MoP (space group P-6m2), Mn migration by the vacancy mechanism, on P's site, paired with a vacancy of P by DFT (r2SCAN) -> Bader charge of Mn (in the lowest state) 0.33 e, magnetic moment of Mn (in the lowest state) 3.32 μB, relaxation volume (in the lowest state) -2.6 Å³, shortest Mn-Mo distance (in the lowest state) 2.51 Å, shortest Mn-P distance (in the lowest state) 3.10 Å
CH3CCH3 on a tetragonal MoSi2(110) surface terminated by both Mo and Si atoms by RPBE//rev-vdW-DF2 (remark: the same calculation in rev-vdW-DF2 missed its lab check) -> formation energy (against CH4(g) and H2(g)) 3.06 eV
zircon (ZrSiO4), complex of yttrium substituting for zirconium and phosphorus substituting for silicon, charge +1, spin 1/2, about Cs symmetry, nucleus: Si with 4 O at 1.59 to 1.69 Å, 1.69 Å from the atom with the most spin by hybrid DFT (HSE06) (remark: the isotropic part lacks core polarization) -> isotropic ²⁹Si hyperfine coupling a 27.9 MHz, axial ²⁹Si hyperfine coupling b (A∥ = a + 2b) 1.05 MHz
(101) surface of α-cristobalite SiO2 with 4.9 Q³ silanols/nm², band of the O-H stretch of OH bonded to Si (one mode per cell) at the reacting site before the step O-SiMe3* + HfCl4 → O-HfCl3* + SiMe3Cl (earlier: SiMe3(NMe2) binds at O-H and loses NMe2 as HNMe2), 1.6 nm² supercell by r2SCAN+rVV10 -> mean length of the stretching bonds 0.963 Å, Cartesian force constant between the bond's two atoms (along the bond) 48.9 eV/Å²
dimolybdenum carbide (space group #60), V_Mo–S complex by RPBE on rescaled r2SCAN geometries (remark: not checked against measurements; the lowest interstitial has a host atom off its site, which may take a high barrier to reach; in the undisturbed crystal it would dissolve less, bind to vacancies more strongly and perhaps move faster) -> log10 of the vacancies per host atom needed to trap half of the S (100 °C) -38.0, log10 of the vacancies per host atom needed to trap half of the S (400 °C) -21.2, log10 of the vacancies per host atom needed to trap half of the S (800 °C) -13.4
BN (space group F-43m), (100) surface, 18.0 Å slab, with a stepped cut in a cell of 5.11 × 5.11 Å by DFT (r2SCAN) (remark: may depend on the slab's thickness; may be a surface state) -> depth of the highest filled level below the vacuum level 6.35 eV
amorphous phase of In-Ga-Zn-O with 2:3:1 cation stoichiometry, Zn atom (with a share of the trapped electrons; neighbours O at 1.96 and 2.02 Å; H at 1.84 Å; nearest metal Ga at 2.46 Å; 1.58 Å from the defect) at an O vacancy holding one H (charge -1; as H on metal; the missing O was bonded to 1 In, 2 Ga and 1 Zn; nearest metals Zn at 1.6 Å, Ga at 2.0 Å, Ga at 2.1 Å, In at 2.5 Å and Ga at 2.9 Å) by HSE06 ΔSCF on r2SCAN geometries (remark: not checked against measurements; a learned potential made the glass; it may ionize in a larger cell; metals trap two of the electrons, and in HSE06 such forms are almost never as stable as charge +1; without the cell's charged background, about 0.2 eV higher per unit of positive charge) -> core-level Zn 2p binding-energy shift (relative to its element's mean in the defect-free film) 0.20 eV
bilayer MgI2 (parallel, AbC BcA stacking), site letters run upward through the stack, cations lowercase and anions uppercase by optB86b-vdW (remark: not checked against measurements; sensitive to the choice of valence shells) -> energy relative to AbC AbC stacking 3.45 meV per unit cell, interlayer spacing between the facing atomic planes 3.527 Å
HfZrO4 (space group Pc), Ge on Hf's site, net spin 1 μB at charge -1 and 0 μB at charge -2 by DD-r2SCAN (remark: one charge is never the lowest (negative U); such barriers missed their lab check, and real ones can be far lower) -> classical capture barrier from the configuration-coordinate curves (electron capture at charge -1) 0.22 eV, Marcus capture barrier (electron capture at charge -1) 0.16 eV
O vacancy in an Mo(110)/monoclinic HfO2(010)/Mo(110) stack, N = 9.4×10¹³ cm⁻², m-HfO2 site coordinated to 4 Hf, 6.6 Å from the electrode's outermost plane at interface 2 by hybrid DFT (HSE06) (remark: one site in one model; only metastable here; not checked against measurements) -> formation energy at the electrode's Fermi level (against O2 molecules) 6.43 eV, scavenging energy to move this site's O into the electrode (negative if favourable) (between the electrode's inner atoms) 5.95 eV, energy to move this site's O to the nearer interface (negative if favourable) 1.71 eV
gas-phase reaction SiCl(CH3)3 + Si(CH3)(OSiH3)3 → Si(CH3)4 + SiCl(OSiH3)3, second reactant: a molecular model of a methyl; surface modeled: a low-k organosilicate by ωB97X-D3(BJ) -> reaction entropy at 298 K and 1 bar 1.9 J/(mol K)
clean (001)-oriented slab of monoclinic HfO2, etch step *HfCl + HCl(g) → *HfCl-Cl + H (on 1 O), where Cl is shared with Hf (HCl splitting its H-Cl bond; once the site has reacted with 1 HCl), surface unit cell of 1.06 nm² by ωB97M-V//r2SCAN+rVV10 (remark: not checked against measurements; the surface is metastable, as it has a lower form) -> activation barrier (from the adsorbed state) 0.13 eV, transition-state energy (relative to the separated reactants) -0.17 eV, reverse barrier 1.00 eV, overall barrier (largest rise from any state to a later one) 0.13 eV
Cu substituting for Sc at the coincidence interface of Al3Sc(111) with N-terminated WC-type TaN(0001), most stable site, one solute atom per 0.87 nm², matched at 1:4 surface cells, rotated by 0°, TaN strained by -1.6% and -1.6% by DFT (r2SCAN) (remark: an idealized interface, with no sites tried inside the TaN) -> shortest Cu-Al distance from the solute 2.43 Å, shortest Cu-N distance from the solute 2.53 Å, Bader charge of the Cu solute -1.08 e, Voronoi volume of the Cu solute 13.5 Å³
baddeleyite (zirconia), complex of hafnium substituting for zirconium and aluminum substituting for zirconium, charge 0, spin 1/2, about C1 symmetry, nucleus: Al with 6 O at 1.85 to 2.11 Å, part of the defect, 2.11 Å from the atom with the most spin by DD-PBE0 on HSE06 geometries (remark: a lower, rearranged state exists; the isotropic part lacks core polarization) -> isotropic ²⁷Al hyperfine coupling a -14.9 MHz, axial ²⁷Al hyperfine coupling b (A∥ = a + 2b) 0.84 MHz
silicon, complex of an interstitial oxygen atom and a substitutional indium dopant, overall spin moment 0 μB when the defect charge is +1, 1 μB when it is 0 by DFT (r2SCAN) (remark: one charge would lose its carrier to a band; such barriers missed their lab check, and real ones can be far lower) -> classical capture barrier from the configuration-coordinate curves (hole capture at charge 0) 0.10 eV
amorphous GaZnO_x (Ga/Zn = 5/1), Ga atom (with a share of the trapped electrons; neighbours O at 1.90, 1.91, 1.97 and 2.34 Å; nearest metal Ga at 2.65 Å; 1.53 Å from the defect) at an O vacancy (charge 0; the missing O was bonded to 3 Ga; nearest metals Ga at 1.5 Å, Ga at 1.6 Å, Ga at 2.2 Å, Ga at 3.1 Å and Zn at 3.5 Å) by DFT (r2SCAN) (remark: not checked against measurements; a learned potential made the glass; with the core hole its sign may differ) -> initial-state Ga 1s binding-energy shift (relative to its element's mean in the defect-free film) 0.17 eV, initial-state Ga 1s binding-energy shift (relative to the same atom without the defect) 0.12 eV
scandium trialuminide (space group #221), L1₂ structure, shear on (111) along [-1-12], all other stresses relaxed by DFT (r2SCAN) -> strain normal to the plane (at 1.4% shear strain) 0.0 %, strain normal to the plane (at 3.5% shear strain) 0.1 %, strain normal to the plane (at 7% shear strain) 0.5 %, strain normal to the plane (at 10.5% shear strain) 1.3 %, strain normal to the plane (at 14% shear strain) 2.6 %, strain normal to the plane (at 17.5% shear strain) 4.0 %
CHCHC(ads) → CHC(ads) + CH(ads) on HfSi(210) (Si termination, cell axes b < c < a) by RPBE//rev-vdW-DF2 (remark: not checked against measurements) -> reaction energy (each species adsorbed separately) 0.67 eV
zinc oxide, complex of a zinc-site vacancy and nitrogen substituting for oxygen, net magnetization 2 μB (q = +1), 1 μB (q = 0), metastable geometry for q = +1 by DFT (r2SCAN) (remark: one charge is never the lowest (negative U); such barriers missed their lab check, and real ones can be far lower) -> classical capture barrier from the configuration-coordinate curves (hole capture at charge 0) 0.00 eV
Ge(100)-(2×1), with one H on each dimer atom, surface Ge atom (bonded to 3 Ge, and to Cl of the adsorbate; 0.1 Å below the adsorbate-free surface's top heavy atom) beside the adsorbed product of the step Ge-H* + BCl3 → Ge-Cl* + BHCl2, coverage 0.78 per nm² by HSE06 ΔSCF on r2SCAN+rVV10 geometries (remark: a 3p hole stands in for the 3d one; the product may have lower forms) -> core-level Ge 3d5/2 binding energy (from the vacuum level of the adsorbate-free surface, calibrated to one measured line) 34.32 eV, core-level Ge 3d5/2 binding-energy shift (relative to the substrate's own line) 0.61 eV
carbon (space group #227), complex of interstitial carbon and a substitutional sulfur dopant, charge +2, atom: C with 3 C at 1.52 to 1.54 Å and 1 S at 1.71 Å, 1.7 Å from the defect by HSE06 ΔSCF on r2SCAN geometries (remark: such values missed their lab check; one k-point can split like atoms by about 0.3 eV) -> core-level C 1s binding-energy shift (relative to the perfect crystal) 2.27 eV
product complex of the gas-phase protolysis Sc(acac)3 + HCl → Sc(acac)2Cl + Hacac, singlet; Hacac: acetylacetone (enol), acac: acetylacetonate by ωB97X-D3(BJ) -> H-O distance (bond that the reaction forms) 0.99 Å, H-O Mayer bond order (bond that the reaction forms) 0.89
amorphous InZnO_x (In/Zn = 2/1), In atom (bonded to 6 O at 2.10 to 2.28 Å), defect-free, melt-quenched sample 6 by DFT (r2SCAN) (remark: such values missed their lab check, which had only other elements; a learned potential made the glass) -> quadrupole coupling C_Q of ¹¹⁵In 88 MHz, field-gradient asymmetry η 0.84
AbC BcA-stacked parallel MgCl2-on-HfS2 heterobilayer, stacking sequence read from the bottom up, capital letters denote anions, lattice-matched by strain by HSE06-D3(BJ) on r2SCAN+rVV10 geometries (remark: not checked against measurements; sensitive to the layer spacing, which this method didn't relax) -> energy relative to AbC AbC stacking 9.93 meV per unit cell
bare tetragonal SrTiO3(001), SrO-ended, etch step PF3(g) → F (on 3 Sr and 1 Ti) + PF2 (on 1 O and 2 Sr), with the surface's Ti-O, Sr-O and Sr-O parted (PF3 breaking its P-F bond), 1.21 nm² cell by RPBE//r2SCAN+rVV10 (remark: not checked against measurements; the path starts from an adduct; the saddle covers only a later part of the step; the saddle covers only part of the step; the saddle may be that of another motion) -> reverse barrier 0.18 eV
Mo (space group Im-3m), free-standing 2.9 nm thick (110) film, 13 atomic layers, with 7.1 F atoms/nm² adsorbed in an ordered layer on the top face, 300 K, current along [1-1-1], by projection on atomic spheres by DFT (r2SCAN) -> share of the ballistic conductance (layer 6 from the top) 7.5 %, share of the ballistic conductance (layer 7 from the top) 7.4 %, share of the ballistic conductance (layer 8 from the top) 7.5 %, share of the ballistic conductance (layer 9 from the top) 7.2 %, share of the ballistic conductance (layer 10 from the top) 7.3 %, share of the ballistic conductance (layer 11 from the top) 7.2 %
S diffusion along the (10-13)[1-210] symmetric tilt grain boundary in hcp Ru by RPBE (remark: the same calculation in r2SCAN missed its lab check) -> activation energy including any defect formation (along [1-210]) 1.88 eV, activation energy including any defect formation (along [30-3-2]) 3.23 eV, activation energy in the easiest direction minus the bulk's -0.88 eV, activation energy in the easiest direction minus the bulk's, plus the segregation energy -2.13 eV
pristine (111) facet of Rh, ordered monolayer of the thiol C12H10S (R-SH → RS* + ½ H2, R = biphenyl-4-yl), 4.6 molecules/nm², 2 per cell by optB88-vdW on rev-vdW-DF2 geometries (remark: not checked against measurements; noisy by about 0.05 eV) -> work function of the uncoated surface 5.46 eV
aluminum (111) (clean starting surface, added oxygen coverage 4.8 nm⁻²), recoil ejection of Al from the surface, Al launched straight out along the surface normal, E_recoil = 6.754 eV, 8×Al-Al + 2×Al-O bonds, 0.70 Å under the highest atom, A = 0.83 nm², T = 0 K, one run by r2SCAN molecular dynamics -> gain in potential energy (at 66.42 fs) 4.52 eV, gain in potential energy (at 83.76 fs) 5.13 eV, gain in potential energy (at 104.76 fs) 5.32 eV, gain in potential energy (at 128.76 fs) 5.58 eV
Zr at the Σ27 (115)[1-10] symmetric tilt grain boundary in fcc Cu, one solute atom per 1.00 nm² by RPBE (remark: the same calculation in r2SCAN missed its lab check) -> segregation energy from a substitutional site in bulk Cu (negative if bound) (most stable site) -0.73 eV
amorphous In-Ga-Zn oxide (In:Ga:Zn = 2:1:2), Zn atom (with a share of the trapped electrons; neighbours O at 1.95 and 2.05 Å; H at 1.69 Å; nearest metal In at 2.54 Å; 1.69 Å from the defect) at an O vacancy with one H 2.2 Å away (charge -1; as H on metal; the missing O was bonded to 2 In and 1 Zn; the metals nearest to the vacant site are Zn at 1.7 Å, In at 2.0 Å, In at 2.4 Å, Zn at 2.9 Å and Ga at 3.5 Å) by HSE06 ΔSCF on r2SCAN geometries (remark: not checked against measurements; a learned potential made the glass; metals trap two of the electrons, and in HSE06 such forms are almost never as stable as charge +1; without the cell's charged background, about 0.2 eV higher per unit of positive charge) -> core-level Zn 2p binding-energy shift (relative to its element's mean in the defect-free film) 0.45 eV
aqueous conversion of [TaOF2(OH)2(H2O)]⁻ (octahedral, singlet) to [TaF2(OH)4]⁻ (octahedral, singlet), balanced with H2O(l) by ωB97M-V/SMD//B3LYP-D4 with 12 explicit outer waters and a learned potential's vibrations (remark: not checked against measurements; unsure by about 10 kJ/mol) -> standard Gibbs energy change at 25 °C 14.0 kJ/mol